Computed values

Crystal  Space group  Case  Theory  Remark  Result
rocksalt ZrN  Fm-3m  H_i migration, path: the lowest for long-range travel  DFT (PBEsol)  not checked against measurements  migration barrier at a hydrostatic volume change of -1.5% 1.374 eV; migration barrier at a hydrostatic volume change of +1.5% 1.285 eV; migration barrier at -2% biaxial strain in the (001) plane in the most favourable orientation 1.338 eV; migration barrier at +2% biaxial strain in the (001) plane in the most favourable orientation 1.083 eV; migration barrier at -1% strain under uniaxial stress along [100] in the most favourable orientation 1.286 eV; migration barrier at +1% strain under uniaxial stress along [100] in the most favourable orientation 1.276 eV
Rh  Fm-3m  H_i migration, path: the lowest for long-range travel  DFT (PBEsol)  this method missed its lab check  migration barrier at a hydrostatic volume change of -1.5% 0.518 eV; migration barrier at a hydrostatic volume change of +1.5% 0.451 eV; migration barrier at -2% biaxial strain in the (111) plane in the most favourable orientation 0.505 eV; migration barrier at +2% biaxial strain in the (111) plane in the most favourable orientation 0.333 eV; migration barrier at -1% strain under uniaxial stress along [100] in the most favourable orientation 0.492 eV; migration barrier at +1% strain under uniaxial stress along [100] in the most favourable orientation 0.475 eV
wurtzite GaN  P63mc  Na_i migration, path: the lowest for long-range travel along one line, charge +1  r2SCAN meta-GGA  a rival form or path lies close; not checked against measurements  migration barrier at a hydrostatic volume change of -1.5% 2.546 eV; migration barrier at a hydrostatic volume change of +1.5% 2.370 eV; migration barrier at -2% biaxial strain in the (001) plane 2.884 eV; migration barrier at +2% biaxial strain in the (001) plane 2.063 eV; migration barrier at -1% strain under uniaxial stress along [100] 2.526 eV; migration barrier at +1% strain under uniaxial stress along [100] 2.387 eV
beta-Si3N4  -  Sn_i migration, path: the lowest for long-range travel along one line, charge +2  r2SCAN meta-GGA  not checked against measurements  migration barrier at a hydrostatic volume change of -1.5% 0.087 eV; migration barrier at a hydrostatic volume change of +1.5% 0.077 eV; migration barrier at -2% biaxial strain in the (001) plane 0.107 eV; migration barrier at +2% biaxial strain in the (001) plane 0.062 eV; migration barrier at -1% strain under uniaxial stress along [100] 0.086 eV; migration barrier at +1% strain under uniaxial stress along [100] 0.079 eV